Calculated properties

formula & space group & case & functional & result \\
\hline
tetragonal C₂CdInLa₆ & P4/mmm & biaxially strained by +1.6% in the (110) plane & MACE-MPA-0 (machine-learned potential) & E_strained − E_unstrained 3.779 meV per atom; average in-plane stress (tensile positive) 1.344 GPa \\
rhombohedral CdSeTeZn & R3m & biaxially strained by -2.4% in the (101̄0) plane & PBE & E_strained − E_unstrained 7.690 meV per atom; average in-plane stress (tensile positive) -1.844 GPa \\
trigonal MgO₂Zn & P3m1 & biaxially strained by -1% in the (0001) plane & PET-MAD-S 1.6 (machine-learned potential) & E_strained − E_unstrained 1.568 meV per atom; average in-plane stress (tensile positive) -2.168 GPa \\
orthorhombic Pb₄S₂SeTe & Cmmm & [010] axis strained uniaxially by +2% & PBE & E_strained − E_unstrained 3.979 meV per atom; σ_uniaxial (tensile > 0) 2.014 GPa \\
orthorhombic Fe₂Ni₂Pd₃Pt & Amm2 & [010] axis strained uniaxially by +1.2% & EAM (force field) & E_strained − E_unstrained 0.511 meV per atom; σ_uniaxial (tensile > 0) 1.073 GPa \\
monoclinic CoFe₄Mn₃ & C2/m & [100] axis strained uniaxially by -2% & MEAM (force field) & E_strained − E_unstrained 2.412 meV per atom; σ_uniaxial (tensile > 0) -3.091 GPa \\
rhombohedral Al₂InO₆Sc & R3 & biaxially strained by +2% in the (112̄0) plane & PBEsol & E_strained − E_unstrained 7.619 meV per atom; average in-plane stress (tensile positive) 5.962 GPa \\
SeSn & - & sheet, ε_biax = -1% in plane & PBEsol & E_strained − E_unstrained 2.489 meV per atom; mean in-plane 2D stress (positive = tensile) -0.887 N/m \\
TiNb3Al2C2 & P-3m1 & -1% biaxial strain in the (0001) plane & PET-OMAD-S (machine-learned potential) & E_strained − E_unstrained 2.770 meV per atom; average in-plane stress (tensile positive) -3.193 GPa \\
GeSc2Te4 & I-4m2 & +2.4% biaxial strain in the (001) plane, other dimensions held & PBEsol & E_strained − E_unstrained 13.86 meV per atom; average in-plane stress (tensile positive) 3.079 GPa \\
monoclinic Hf₃N₄Zr₃ & Cm & +2% [001] uniaxial strain, lateral dimensions fixed & PET-OMat-S (machine-learned potential) & E_strained − E_unstrained 5.996 meV per atom; σ_uniaxial (tensile > 0) 6.549 GPa \\
HfGeO4 & Pmn21 & -0.8% biaxial strain in the (001) plane & PET-MAD-S 1.6 (machine-learned potential) & E_strained − E_unstrained 0.711 meV per atom; average in-plane stress (tensile positive) -0.802 GPa \\
orthorhombic O₁₀Ta₃V & Amm2 & biaxially strained by +2.25% in the (100) plane & PBE & E_strained − E_unstrained 10.28 meV per atom; average in-plane stress (tensile positive) 4.507 GPa \\
defect chalcopyrite In₂Se₄Zn & - & biaxially strained by -1% in the (001) plane & PET-OMAD-S (machine-learned potential) & E_strained − E_unstrained 0.804 meV per atom; average in-plane stress (tensile positive) -0.497 GPa \\
AuCu3-type Sn₃Y & Pm3̄m & [111] axis strained uniaxially by -1.2% & CHGNet 0.3.0 (machine-learned potential) & E_strained − E_unstrained -0.205 meV per atom; σ_uniaxial (tensile > 0) 0.211 GPa \\
monoclinic Cd₅SSe₅Zn & Pm & [010] axis strained uniaxially by +2.4% & PBE & E_strained − E_unstrained 2.018 meV per atom; σ_uniaxial (tensile > 0) 1.038 GPa \\
stannite-type Cu₂Se₄SnZn & - & [100] axis strained uniaxially by +0.8% & PBE & E_strained − E_unstrained 0.183 meV per atom; σ_uniaxial (tensile > 0) 0.326 GPa \\
TiSiC2 & R3m & +2% biaxial strain in the (0001) plane & PET-MAD-S 1.6+D3(BJ) (machine-learned potential) & E_strained − E_unstrained 11.39 meV per atom; average in-plane stress (tensile positive) 7.626 GPa \\
In3Ga2AlP6 & Cm & +2% uniaxial strain along [100] & GFN1-xTB (tight binding) & E_strained − E_unstrained 3.074 meV per atom; σ_uniaxial (tensile > 0) 2.061 GPa \\
InGa3Te4 & P3m1 & +1% uniaxial strain along [1-100] & SevenNet-l3i5+D3(BJ) (machine-learned potential) & E_strained − E_unstrained 0.419 meV per atom; σ_uniaxial (tensile > 0) 0.433 GPa \\
trigonal AlCu₂GaO₄ & P3̄m1 & biaxially strained by +2.4% in the (0001) plane & PBEsol & E_strained − E_unstrained 10.70 meV per atom; average in-plane stress (tensile positive) 6.782 GPa \\
rhombohedral Fe₃Li₄NiO₈ & R3̄m & biaxially strained by -3.6% in the (0001) plane & PET-OMat-S (machine-learned potential) & E_strained − E_unstrained 21.06 meV per atom; average in-plane stress (tensile positive) -7.038 GPa \\
trigonal NbS₆SbSr & P312 & [0001] axis strained uniaxially by -1.5% & PBEsol & E_strained − E_unstrained 0.540 meV per atom; σ_uniaxial (tensile > 0) -0.348 GPa \\
monoclinic C₅Nb₂Ta₃ & C2/m & biaxially strained by +1.2% in the (001) plane & PET-OMat-S (machine-learned potential) & E_strained − E_unstrained 5.788 meV per atom; average in-plane stress (tensile positive) 6.816 GPa \\
CdZn3S2Se2 & P3m1 & +2.4% uniaxial strain along [1-100], other dimensions held & SevenNet-0+D3(BJ) (machine-learned potential) & E_strained − E_unstrained 3.583 meV per atom; σ_uniaxial (tensile > 0) 2.092 GPa \\
C16 NiZr₂ & I4/mcm & -4.5% [100] uniaxial strain, lateral dimensions fixed & PET-MAD-S 1.6 (machine-learned potential) & E_strained − E_unstrained 17.14 meV per atom; σ_uniaxial (tensile > 0) -6.893 GPa \\
trigonal Cd₄Hg₂SSe₅ & P3m1 & [0001] axis strained uniaxially by +0.5% & r2SCAN & E_strained − E_unstrained 0.111 meV per atom; σ_uniaxial (tensile > 0) 0.296 GPa \\
monoclinic HfPtS₄ & P2/m & biaxially strained by +0.8% in the (100) plane & PBE+D3(BJ) & E_strained − E_unstrained 1.092 meV per atom; average in-plane stress (tensile positive) 1.162 GPa \\
tetragonal BaO₆SrTi₂ & P4mm & +1.6% [110] uniaxial strain, lateral dimensions fixed & PBEsol & E_strained − E_unstrained 2.897 meV per atom; σ_uniaxial (tensile > 0) 5.139 GPa \\
monoclinic Al₂AsGa₂P₃ & Pm & [100] axis strained uniaxially by -0.8% & GFN1-xTB (tight binding) & E_strained − E_unstrained 0.550 meV per atom; σ_uniaxial (tensile > 0) -1.025 GPa \\
TiPtSTe3 & - & sheet, +1.5% biaxial strain in its plane & PET-OMat-S (machine-learned potential) & E_strained − E_unstrained 3.191 meV per atom; mean in-plane 2D stress (positive = tensile) 0.844 N/m \\
monoclinic S₈TaW₃ & Cm & biaxially strained by -1% in the (100) plane & PBE+D3(BJ) & E_strained − E_unstrained 3.339 meV per atom; average in-plane stress (tensile positive) -2.917 GPa \\